First-principles data

When the (1 1 0) facet of Ge4SeTe3 in P2/c (10.4 Å thick) is calculated with BEEF-vdW (remark: doubtful: it includes the strain energy of another functional's geometry), the surface energy is 0.19 J m-2.
When the (100) surface of BaAl2S4 in I422 (7.7 Å film) is calculated with r²SCAN+D4, the surface energy is 0.34 J m-2.
When the (1 1 0) facet of LaYAgZn in P4mm (10.2 Å thick) is calculated with r²SCAN+SOC (remark: doubtful: it includes the strain energy of another functional's geometry), the surface energy is 0.97 J m-2.
We ran HISS on the (0 1 0) facet of Mn2Co3Si in Cmmm (6.0 Å thick) (remark: doubtful: it includes the strain energy of another functional's geometry) and found that its surface energy is 1.51 J m-2.
We ran PET-OMat-S (machine-learned potential) on the (1 0 0) facet of YMn2Ge2 in I4/mmm (5.8 Å thick) and found that its surface energy is 1.57 J m-2.
When the (0 1 0) facet of Ga2NP in Cm (5.3 Å thick) is calculated with PET-MAD-S 1.6 (machine-learned potential), the surface energy is 0.85 J m-2.
When the (0 1 0) facet of In5As2Sb3 in Imm2 (11.2 Å thick) is calculated with MACE-MPA-0 (machine-learned potential), the surface energy is 0.38 J m-2.
We ran WC on the (11-20) surface of AlBNP in P3m1 (7.9 Å film) (remark: doubtful: it includes the strain energy of another functional's geometry) and found that its surface energy is 1.42 J m-2.
When the (1 1 0) facet of MnNiSn in F-43m (4.1 Å thick) is calculated with GGA-PBEsol, the surface energy is 1.53 J m-2.
When the (3 1 1) facet of BaB6 in Pm-3m (3.8 Å thick) is calculated with PET-OMat-S (machine-learned potential), the surface energy is 1.72 J m-2.
When the (100) surface of SrPd2ZnAl in I-4m2 (8.3 Å film) is calculated with HSE06 (remark: doubtful: it includes the strain energy of another functional's geometry), the surface energy is 0.97 J m-2.
We ran r²SCAN on the (1 1 0) facet of Ca4PdIn in C2/c (14.5 Å thick) and found that its surface energy is 0.63 J m-2.